First-principles data

PBE+D3(BJ) predicts that a 2D sheet of AgP<sub>2</sub>VSe<sub>6</sub> in C2 (1 layer) has an avg. NN distance r<sub>NN</sub> of 2.312 Å, a thickness d from the bottommost to the topmost atom of 3.487 Å, an a-axis length of 6.283 Å and a b-axis lattice constant of 11.01 Å.
GGA-PBEsol gives the (0 1 0) facet of Ta<sub>2</sub>O<sub>5</sub> in Pmmn (13.0 Å film) an avg. NN distance r<sub>NN</sub> of 1.929 Å, a film thickness measured between the outermost atomic centers of 11.01 Å and a minimum atomic pair distance r<sub>min</sub> of 1.881 Å.
GGA-PBEsol gives a (100) thin film of Al<sub>2</sub>O<sub>3</sub> (about 12 Å thick, with Ga for the outermost Al) an avg. NN distance r<sub>NN</sub> of 1.798 Å, a thickness d from the bottommost to the topmost atom of 9.780 Å and a nearest-neighbour distance from a substitution site to the rest of the slab of 1.916 Å.
r2SCAN+D3(BJ) predicts that a 2D sheet of ordered Sb<sub>2</sub>S<sub>1.5</sub>Se<sub>1.5</sub> in Pmn2<sub>1</sub> (2 layers) has an avg. NN distance r<sub>NN</sub> of 2.553 Å, a thickness d from the bottommost to the topmost atom of 11.12 Å and an average interlayer spacing of 5.963 Å.
GGA-PBE gives the (1 0 0) facet of ordered Sc<sub>0.6</sub>Al<sub>0.4</sub>N in C2/m (3.5 Å film) an avg. NN distance r<sub>NN</sub> of 1.993 Å, a film thickness measured between the outermost atomic centers of 3.040 Å and a minimum atomic pair distance r<sub>min</sub> of 1.899 Å.
rev-vdW-DF2 gives a 2D sheet of Sn<sub>3</sub>S<sub>2</sub> in P2<sub>1</sub>/m (1 layer) an avg. NN distance r<sub>NN</sub> of 2.583 Å, a thickness d from the bottommost to the topmost atom of 6.462 Å, an a-axis length of 3.716 Å and a b-axis lattice constant of 10.46 Å.
GGA-PBE gives a (111) thin film of NiTi<sub>2</sub> (about 10 Å thick, with Mo for the outermost Ti) an avg. NN distance r<sub>NN</sub> of 2.451 Å, a thickness d from the bottommost to the topmost atom of 7.283 Å and a nearest-neighbour distance from a substitution site to the rest of the slab of 2.386 Å.
GGA-PBE gives the (100) surface of VTaO4 in Cmmm (13.2 Å film) an avg. NN distance r<sub>NN</sub> of 1.932 Å, a film thickness measured between the outermost atomic centers of 12.46 Å and a minimum atomic pair distance r<sub>min</sub> of 1.805 Å.
GGA-PBE predicts that the (0 0 1) facet of Au<sub>4</sub>Cu in C2/m (5.8 Å film) has an avg. NN distance r<sub>NN</sub> of 2.663 Å, a film thickness measured between the outermost atomic centers of 3.599 Å and a minimum atomic pair distance r<sub>min</sub> of 2.660 Å.
GGA-PBE predicts that the (10-10) surface of TaTiB2 in R-3m (5.6 Å film) has an avg. NN distance r<sub>NN</sub> of 2.082 Å, a film thickness measured between the outermost atomic centers of 5.725 Å and a minimum atomic pair distance r<sub>min</sub> of 1.734 Å.
GGA-PBE gives the (0 1 0) facet of ordered Ga<sub>0.4</sub>Al<sub>0.6</sub>Sb in Cm (8.8 Å film) an avg. NN distance r<sub>NN</sub> of 2.682 Å, a film thickness measured between the outermost atomic centers of 7.222 Å and a minimum atomic pair distance r<sub>min</sub> of 2.669 Å.
r2SCAN+D3(BJ) gives a 2D sheet of 4H-GaSe (2 layers) an avg. NN distance r<sub>NN</sub> of 2.446 Å, a thickness d from the bottommost to the topmost atom of 12.80 Å and an average interlayer spacing of 8.053 Å.
GGA-PBEsol predicts that the (1 1 0) facet of L21 Ni<sub>2</sub>MnSn (4.2 Å film) has an avg. NN distance r<sub>NN</sub> of 2.478 Å, a film thickness measured between the outermost atomic centers of 2.614 Å and a minimum atomic pair distance r<sub>min</sub> of 2.436 Å.
r²SCAN predicts that the (11-20) facet of CaSiGe in R3m (7.8 Å film) has an avg. NN distance r<sub>NN</sub> of 2.583 Å, a film thickness measured between the outermost atomic centers of 6.246 Å and a minimum atomic pair distance r<sub>min</sub> of 2.369 Å.
GGA-PBEsol gives the (1 0 0) facet of RuPdGe<sub>2</sub> in P2<sub>1</sub> (14.5 Å film) an avg. NN distance r<sub>NN</sub> of 2.503 Å, a film thickness measured between the outermost atomic centers of 12.80 Å and a minimum atomic pair distance r<sub>min</sub> of 2.472 Å.
GGA-PBEsol gives the (11-20) facet of HfVN<sub>2</sub> in P-6m2 (5.3 Å film) an avg. NN distance r<sub>NN</sub> of 1.994 Å, a film thickness measured between the outermost atomic centers of 3.864 Å and a minimum atomic pair distance r<sub>min</sub> of 1.923 Å.
GGA-PBE gives the (10-10) facet of NiAs-type CrSb (13.9 Å film) an avg. NN distance r<sub>NN</sub> of 2.724 Å, a film thickness measured between the outermost atomic centers of 12.73 Å and a minimum atomic pair distance r<sub>min</sub> of 2.710 Å.
GGA-PBEsol predicts that the (11-20) surface of ZrSiC2 in P3m1 (6.6 Å film) has an avg. NN distance r<sub>NN</sub> of 1.934 Å, a film thickness measured between the outermost atomic centers of 5.020 Å and a minimum atomic pair distance r<sub>min</sub> of 1.766 Å.
r²SCAN gives the (10-10) facet of ordered Mg<sub>0.5</sub>Zn<sub>0.5</sub>O in R-3m (4.3 Å film) an avg. NN distance r<sub>NN</sub> of 1.892 Å, a film thickness measured between the outermost atomic centers of 4.482 Å and a minimum atomic pair distance r<sub>min</sub> of 1.767 Å.
GGA-PBEsol predicts that the (10-10) facet of 6H-ZnS (4.4 Å film) has an avg. NN distance r<sub>NN</sub> of 2.178 Å, a film thickness measured between the outermost atomic centers of 3.895 Å and a minimum atomic pair distance r<sub>min</sub> of 2.069 Å.
GGA-PBEsol predicts that the (0 0 1) facet of W<sub>2</sub>Re in Fmmm (6.6 Å film) has an avg. NN distance r<sub>NN</sub> of 2.641 Å, a film thickness measured between the outermost atomic centers of 4.258 Å and a minimum atomic pair distance r<sub>min</sub> of 2.641 Å.
GGA-PBEsol predicts that the (0 1 0) facet of HfTiN in Cmmm (7.5 Å film) has an avg. NN distance r<sub>NN</sub> of 2.107 Å, a film thickness measured between the outermost atomic centers of 6.513 Å and a minimum atomic pair distance r<sub>min</sub> of 2.072 Å.
GGA-PBEsol gives the (001) surface of ZrTi4N5 in I4/m (8.6 Å film) an avg. NN distance r<sub>NN</sub> of 2.032 Å, a film thickness measured between the outermost atomic centers of 6.568 Å and a minimum atomic pair distance r<sub>min</sub> of 1.963 Å.
GGA-PBE gives the (1 0 0) facet of Mg<sub>5</sub>ZnO<sub>6</sub> in C2/m (12.8 Å film) an avg. NN distance r<sub>NN</sub> of 2.118 Å, a film thickness measured between the outermost atomic centers of 10.78 Å and a minimum atomic pair distance r<sub>min</sub> of 2.099 Å.